Computed values

GLLB-SC predicts that CO2 (P42/mnm) (at 6 GPa) has a calculated electronic band gap of 10.1 eV.

PBEsol predicts that Cl6 Cs1 K1 Na1 Y1 (F-43m) has an average electron effective mass of 0.90 m0.

SevenNet-0 (machine-learned potential) predicts that ordered Mg0.5Hg0.25Zn0.25Te (P3m1) has a GH of 11.21 GPa, a polycrystalline Young's modulus (Hill) of 30.46 GPa, a C11 of 50.50 GPa, a C12 of 29.79 GPa, a C13 of 26.04 GPa and a C33 of 57.63 GPa.

LDA gives Cu3 Ti2 (I4/mmm) (+2.25% shear strain between [001] and [100]) a density of electronic states g(E) within roughly 0.2 eV on either side of the Fermi level of 1.061 states/eV per atom and a maximum site-projected spin moment of 0.000 μB.

PET-OMAD-S (machine-learned potential) predicts that Cu1 Ga1 Pd1 Pt1 (P4mm) (remark: without LO-TO splitting) has a top zone-centre optical mode of 218 cm-1.

PBEsol predicts that Ag1 Cu2 I4 (P-42m) (+2% biaxial strain in the (110) plane) has a density of electronic states g(E) within roughly 0.2 eV on either side of the Fermi level of 0.748 states/eV per atom, a strain energy of 2.962 meV atom⁻¹ and an average in-plane normal stress (+ tensile, − compressive) of 0.755 GPa.

PBEsol gives In2 Pd1 Rh1 (Pm-3m) an enthalpy of formation of -0.5 eV atom⁻¹.

rVV10 gives C10H4Br2N4S4 (P2_1/c) an average electron effective mass of 1.64 m0.